Computed values

| compound | symmetry | system | theory | remark | result |
|---|---|---|---|---|---|
| 4H-SiC(0001) with a single hydrogen atom chemisorbed on each first-layer Si atom | - | etch step (*C)3Si• + SF4(g) → (*C)3SiF + SF3(g) (the dangling bond taking F from SF4), 0.98 nm² supercell | HSE06-D3(BJ)//r²SCAN+rVV10 with a CCSD(T) cluster correction | not checked against measurements; a structure isn't fully relaxed; on the hexagonally stacked one of this polytype's two terraces | reaction energy (from the separated reactants to the separated products) -2.63 eV; desorption energy of the gaseous product 0.25 eV |
| amorphous Ga-Zn oxide (Ga:Zn = 1:2) | - | O atom (bonded to 4 Zn; 2.89 Å from the defect) at an O vacancy (charge 0; the missing O was bonded to 1 Ga and 3 Zn; nearest metals Zn at 1.5 Å, Ga at 1.7 Å, Zn at 2.2 Å, Zn at 2.2 Å and Zn at 3.3 Å) | DFT (r2SCAN) | such values missed their lab check; a learned potential made the glass; the sign means little, as η is near 1 | quadrupole coupling C_Q of ¹⁷O 1.25 MHz; field-gradient asymmetry η 1 |
| amorphous SiO2 with 4.1 OH/nm² | - | band of the Si-O stretch of OH bonded to Si (mixed with the motion of the slab's own bonds; bend of OH bonded to Si; 6 modes per cell) at the reacting site before the step O-H* + O-MoCl4* → (O)2MoCl3* + HCl (earlier: MoCl5 binds at O-H and loses Cl as HCl), 1.5 nm² supercell | r²SCAN+rVV10 | one small patch, and a learned potential made the glass | share of the named motion in the band 54 % |
| aluminum nitride | - | substitutional Tc on the Al site (Tc_Al), charge +2, spin 1, about C3v symmetry, nucleus: Al with 4 N at 1.86 to 1.96 Å, 3.18 Å from the atom with the most spin, mean of 6 alike | hybrid DFT (HSE06) | - | quadrupole coupling eQVzz/h of ²⁷Al 8.10 MHz; field-gradient asymmetry η 0.41; net spin on the atom (in its Voronoi cell) 0.009 electrons; net s spin on the atom (in its PAW sphere) 0.002 electrons; net p spin on the atom (in its PAW sphere) 0.005 electrons; net d spin on the atom (in its PAW sphere) 0.001 electrons |
| ZrO2(-111) (monoclinic, clean surface) | - | N atom (bonded to 2 C and Si) of intact adsorbed SiH2(NEt2)2, coverage = 0.75/nm2 | r²SCAN ΔSCF on r²SCAN+rVV10 geometries | not checked against measurements | core-level N 1s binding-energy shift (relative to N bonded to 2 C and Si in gaseous SiH2(NEt2)2) -0.47 eV; initial-state part of the N 1s shift (relative to N bonded to 2 C and Si in gaseous SiH2(NEt2)2) 0.72 eV; final-state (screening) part of the N 1s shift (relative to N bonded to 2 C and Si in gaseous SiH2(NEt2)2) -1.19 eV |
| isolated slab with 5 metal-atom layers built from bulk Fm-3m HfO2 in the (111) orientation | - | 4 H2O(ads) per side per cell, cell area 44 Å² | r²SCAN+rVV10 | not checked against measurements; the film left that phase as it relaxed, and what it became depends on the search; sensitive to the arrangement of H; the k-mesh can miss a band edge | ionisation energy (mean of both faces) 5.88 eV; electron affinity (mean of both faces) 1.02 eV |
| HCl* → Cl* + H* on RhAl(110) (Al/Rh-terminated) with 8.9 O/nm² preadsorbed | - | 1.01 nm² surface supercell | RPBE//rev-vdW-DF2 | the saddle has no imaginary mode on a rigid slab; the surface itself rearranges; may include a further rebuilding of the surface; any barrier to entering the layer is left out | energy of the transition state relative to the gas-phase reactant 0.16 eV |
| step HCHO* → HCO* + H* on hfac-precovered Ir(111) (1.9 hfac/nm²) | - | 1.61 nm² cell, hfac: hexafluoroacetylacetonate | optB88-vdW//rev-vdW-DF2 | the same calculation in rev-vdW-DF2 missed its lab check on clean surfaces' barriers; any barrier to entering the layer is left out; the saddle is mainly another motion than the bond's breaking | energy of the transition state relative to the gas-phase reactant -0.72 eV |
| H interstitial near the interface of a-SiO2 and the (-201) face of β-phase Ga2O3 | - | depth of 1.6 Å in amorphous SiO2 from interface 2, 1 O neighbor(s) in charge state +1, 1 Ga neighbor(s) in charge state -1 | hybrid DFT (HSE06) | one site in one model; its depth differs with its charge; this method missed its lab check | transition level above valence band of β-Ga2O3 (+1/-1) 4.11 eV; transition level below conduction band of β-Ga2O3 (+1/-1) 0.08 eV; transition level above valence band of amorphous SiO2 (+1/-1) 4.52 eV; transition level below conduction band of amorphous SiO2 (+1/-1) 2.95 eV |
| the gas-phase oxidative addition Rh(CH2CHCH2)(CO)2 + PH3 → RhH(CH2CHCH2)(PH2)(CO)2 | - | - | transition-state theory with Eckart tunneling on PW6B95-D3(BJ)//ωB97X-D3(BJ) | the same calculation in ωB97M-V missed its lab check on rates; part of the path wasn't followed, so the barrier may be higher; may be far slower at low pressure | log10 of the rate constant in cm³ molecule⁻¹ s⁻¹ (100 °C, high-pressure limit) -20.4; log10 of the rate constant in cm³ molecule⁻¹ s⁻¹ (200 °C, high-pressure limit) -19.0; log10 of the rate constant in cm³ molecule⁻¹ s⁻¹ (300 °C, high-pressure limit) -18.0; log10 of the rate constant in cm³ molecule⁻¹ s⁻¹ (400 °C, high-pressure limit) -17.3 |
| dinickel silicide | Pnma, #62 | substitutional Cd on the Ni site (Cd_Ni), most stable of the symmetry-inequivalent sites, chemical-potential limits from the pure elements or the onset of spontaneous vacancies, other compounds neglected | RPBE on r²SCAN geometries | not checked against measurements | solution energy (Ni-rich, Cd from bulk Cd) 2.58 eV; solution energy (Si-rich, Cd from bulk Cd) 1.81 eV |
| amorphous InGaZnO4 with 6.9 OH/nm² | - | band of the antisymmetric Ga-C stretch of CH3 bonded to Ga (one mode per cell) at the reacting site before the step O-GaMe2* + H2O → O-GaMe(OH)* + CH4 (earlier: GaMe3 binds at O-H and loses Me as CH4), 1.2 nm² supercell | DFT (PBEsol) | such values missed their lab check in r2SCAN+rVV10; one small patch, and a learned potential made the glass; noisy force constants | harmonic wavenumber 589 cm-1 |
| clausthalite (lead selenide) | - | substitutional I on the Se site (I_Se) | DD-RSH-CAM | a further charge may be stable; this method missed its lab check | highest stable charge 1 e; lowest stable charge 0.00 e |
| zinc-blende ZnS(110), with one H2S for each top Zn, a third of them split into SH and H | - | band of the less bonded S-H stretch of hydrogen-bonded SH2 bonded to Zn (one mode per cell) at the reacting site before the step S-H* + SiMe3(NMe2) → S-SiMe3* + HNMe2, 1.2 nm² cell | r²SCAN+rVV10 | - | mean length of the stretching bonds 1.362 Å; Cartesian force constant between the bond's two atoms (along the bond) 21.3 eV/Å²; hydrogen-bond length from H to S 2.56 Å |
| monoclinic-phase HfO2(001) capacitor with Ti3AlC(001) electrodes | - | O atom (bonded to 3 Hf at 2.01 to 2.22 Å; 2.9 Å from the defect's centre; 4.8 Å into the monoclinic HfO2(001) from the electrode's outer plane) at Cl on O's site (2.2 Å into the monoclinic HfO2(001) from the electrode's outer plane) in a stack | LAK ΔSCF on r²SCAN geometries | atoms' shifts narrowly missed their lab check; one small model of the interface; the stack's own moments are left out; the shift's zero is unsure by a few tenths of an eV | core-level O 1s binding-energy shift (relative to the mean line 3 to 5.5 Å from the metal in the monoclinic HfO2(001) without the defect) -0.30 eV |
| Sb on Se's site in free-standing monolayer GaSe | - | - | r²SCAN+rVV10 | a lower bound, as the guest's own compounds aren't counted; not checked against measurements | formation energy when neutral (Ga-rich, with Sb from solid Sb) 1.12 eV; formation energy when neutral (Se-rich, with Sb from solid Sb) 2.38 eV |
| antiparallel bilayer MgI2 halfway between the AbC AcB and AbC BaC stackings | - | stacking written from the bottom layer up, anion sites capitalized | rev-vdW-DF2 | not checked against measurements; sensitive to the choice of valence shells | energy relative to AbC AcB stacking 14.99 meV per unit cell; interlayer spacing between the facing atomic planes 3.633 Å |
| thermal ALD of Mo on Mo(110) from MoCp2Cl2, then Zn(C2H5)2 | - | doses: 10 Pa for 2 s then 100 Pa for 10 s, with 5 s purges | a mean-field microkinetic model on optB88-vdW//rev-vdW-DF2 (worse than guessing on published processes) | this model missed its lab check; the precursor already loosens a ligand as it lands; the model has no sink for the precursor's carbon, so any that stays limits growth; no growth of Mo, with solid C favoured; that may be false, as this functional puts deposition too far uphill | net Mo growth per cycle (100 °C) 0.00 atoms/nm²; net Mo growth per cycle (200 °C) 0.00 atoms/nm²; net Mo growth per cycle (300 °C) 0.00 atoms/nm²; net Mo growth per cycle (400 °C) 0.00 atoms/nm² |
| [Pt(NO3)(OH)3(H2O)2] dissolved in water | - | octahedral, singlet, ligand bound by 1 O; ligand, in any protonation state: nitrate | B3LYP-D4/C-PCM with no outer waters | - | O-H bond length of the most positive H 0.975 Å; zero-point energy 286.7 kJ/mol; coordination number of Pt 6 |
| the aqueous cleavage of the Ta-O bond of TaO(OH)2-OTaO(OH)2 (a cluster model of Ta2O5) by H3PO4 | - | 4 further explicit waters, etchant at 1 mol/L, a path on which the metal first binds the new group | ωB97M-V/SMD//B3LYP-D4 | this method missed its lab check; the metal has fewer neighbors than in many solids, so may react far more easily than its film; the metal may hold too few waters; ωB97M-V's barriers on metals are below measured ones; forms with a further bridge, which can be much lower, were left out | gas-phase electronic part of the Gibbs energy barrier at 25 °C 68.3 kJ/mol; continuum solvation part of the Gibbs energy barrier at 25 °C -8.6 kJ/mol; zero-point part of the Gibbs energy barrier at 25 °C 0.9 kJ/mol; thermal enthalpy part of the Gibbs energy barrier at 25 °C -3.0 kJ/mol; entropic (-TΔS) part of the Gibbs energy barrier at 25 °C 5.5 kJ/mol |
| rutile GeO2 (P42/mnm) with a 2.08% F fraction on the O sublattice (1.5×10²¹ cm⁻³) | - | regularly spaced neutral dopants, constrained to the pristine r2SCAN cell, no SO coupling | LAK on r²SCAN geometries | the same calculation in HSE06 missed its lab check | Fermi level above the valence band edge 4.039 eV; rise of the absorption edge 1.408 eV; optical effective mass of the electrons 0.497 m_e; unscreened plasma energy 2.03 eV |
| C_Si near the interface of 4H-SiC(11-20) capped with nitrided SiO2 | - | 0.9 Å into the 4H-SiC from interface 1, at a site bonded to 1 C + 2 N + 1 O | DFT (r2SCAN) | one site in one model; the same calculation in HSE06 missed its lab check | effective correlation energy U (charge 0) 3.05 eV; effective correlation energy U (charge -1) 0.53 eV |
| Si–O scission in SiO2 by F⁻(aq) with NH4⁺(aq) (cluster model: Si(OH)F2-OSi(OH)3) | - | extra explicit H2O: 3, etchant: 1 mol/L, preassociated, mechanism: associative | r²SCAN-D4/SMD//B3LYP-D4 | this method missed its lab check | Gibbs energy of the third intermediate relative to the separated reactants (adduct, 25 °C) 21.5 kJ/mol; Gibbs energy of the product complex relative to the separated reactants (25 °C) -20.8 kJ/mol |
| aqueous Si–O hydrolysis (cluster: Si(OSiH3)3-OH, model for: SiO2, reagent: H2O, assisting species: H2SO4) | - | extra explicit H2O: 3, etchant: 1 mol/L, preassociated, mechanism: associative | ωB97M-V/SMD//B3LYP-D4 | this method missed its lab check; the change with temperature is unreliable | Gibbs energy barrier at 80 °C (largest rise from the reactants or any minimum reached first) 83.4 kJ/mol; log10 of the Eyring rate per bond in s⁻¹ (80 °C, 1 mol/L of preassociated etchant) 0.5; Gibbs energy barrier at 160 °C (largest rise from the reactants or any minimum reached first) 98.7 kJ/mol; log10 of the Eyring rate per bond in s⁻¹ (160 °C, 1 mol/L of preassociated etchant) 1.1 |
| Sn at the coincidence interface of Ru(0001) with Ti-terminated TiN(111) | - | substituting for Ru 1.2 Å from the interface plane, one solute atom per 1.01 nm², matched at 16:13 surface cells, rotated by 13.9°, TiN strained by 0.3% and 0.3% | DFT (r2SCAN) | not checked against measurements; an idealized interface, with no sites tried inside the TiN | segregation energy from a substitutional site in bulk Ru (negative if bound) -0.41 eV |
| AlGa3P4 | P-43m, #215 | substitutional Re on the Ga site (Re_Ga), atomically ordered alloy | hybrid DFT (HSE06) | a charge may not be stable | highest stable charge 2 e |
| the reaction SiHF3* → SiHF2* + F* on Mo/Si-terminated tetragonal MoSi2(110) | - | - | harmonic transition-state theory on RPBE//rev-vdW-DF2 | it probably has a faster way to split | log10 of the forward rate constant in s⁻¹ (200 °C) -0.7; log10 of the forward rate constant in s⁻¹ (300 °C) 1.6; log10 of the forward rate constant in s⁻¹ (400 °C) 3.2; log10 of the backward rate constant in s⁻¹ (300 °C, per site at unit coverages) 6.3; log10 of the reaction probability per collision from the gas (300 °C) -10.3 |
| amorphous In-Ga-Zn-O (In:Ga:Zn = 1:4:1) | - | Zn atom (neighbours O at 1.88, 2.03, 2.03 and 2.15 Å; nearest metal Ga at 2.82 Å; 2.36 Å from the defect) at an O vacancy (charge +2; the missing O was bonded to 1 Ga and 2 Zn; nearest metals Ga at 2.2 Å, Zn at 2.4 Å, Zn at 2.6 Å, Ga at 3.2 Å and Ga at 3.5 Å) | DFT (r2SCAN) | not checked against measurements; a learned potential made the glass; includes a lasting rearrangement of the glass; without the cell's charged background, about 0.2 eV higher per unit of positive charge; with the core hole its sign may differ | initial-state Zn 1s binding-energy shift (relative to its element's mean in the defect-free film) 1.12 eV; initial-state Zn 1s binding-energy shift (relative to the same atom without the defect) 1.10 eV |
| amorphous indium gallium oxide with an atomic In:Ga ratio of 1:5 | - | O atom (bonded to 3 Ga; 3.67 Å from the defect) at an O vacancy with two H 4.2 and 7.2 Å away (charge +2; as one H on metal and a hydroxyl; the missing O was bonded to 3 Ga; the metals nearest to the vacant site are Ga at 1.9 Å, Ga at 2.2 Å, Ga at 2.3 Å, Ga at 3.0 Å and Ga at 3.0 Å) | LAK on r²SCAN geometries | such values missed their lab check; a learned potential made the glass | quadrupole coupling C_Q of ¹⁷O 5.05 MHz |
| amorphous gallium zinc oxide with an atomic Ga:Zn ratio of 5:1 | - | Ga atom (neighbours O at 1.86, 1.87, 1.89 and 1.94 Å; nearest metal Ga at 2.86 Å; 1.79 Å from the defect) at an O vacancy with one H 2.9 Å away (charge 0; as H on metal; the missing O was bonded to 3 Ga; the metals nearest to the vacant site are Ga at 1.7 Å, Ga at 1.8 Å, Ga at 2.2 Å, Ga at 3.4 Å and Ga at 3.4 Å) | DFT (r2SCAN) | not checked against measurements; a learned potential made the glass; this method's Ga and In couplings were 30 to 70% too small in two measured radicals; the isotropic part lacks core polarization; this form is never the stable one in HSE06 | isotropic ⁶⁹Ga hyperfine coupling 250 MHz; principal ⁶⁹Ga hyperfine value (smallest in size) 219 MHz; principal ⁶⁹Ga hyperfine value (middle in size) 226 MHz; principal ⁶⁹Ga hyperfine value (largest in size) 305 MHz |
| Pca2₁ HfO2 with 6.25% Sc on cation sites, compensated by vacancies on 1.56% of O sites | - | lattice-matched to the polar phase's (111) plane under 0% biaxial strain, own minimum-energy orientation, cation disorder from a single Hf30Sc2O63 SQS | r²SCAN+rVV10 | - | mean Bader charge of Sc 2.12 e; mean Bader charge of Hf 2.73 e; mean Bader charge of O -1.37 e |
| the reaction Ru(dmpd)2* → Ru(dmpd)* + dmpd* on Ru(10-15) precovered with 5.9 O per nm² | - | 1.69 nm² cell, dmpd: 2,4-dimethylpentadienyl | harmonic transition-state theory on rev-vdW-DF2 | this method missed its lab check on clean surfaces' barriers; the layer rearranges into a higher form than its reference, and a lower one may exist; the search may have missed a lower arrangement of the layer; only an estimate, as no saddle converged; may be too fast, as any rise to the separated fragments isn't counted; DFT didn't follow the whole path | log10 of the forward rate constant in s⁻¹ (200 °C) 7.1; log10 of the forward rate constant in s⁻¹ (300 °C) 8.4; log10 of the forward rate constant in s⁻¹ (400 °C) 9.3; log10 of the reaction probability per collision from the gas (300 °C, if the layer doesn't block it) 0.0 |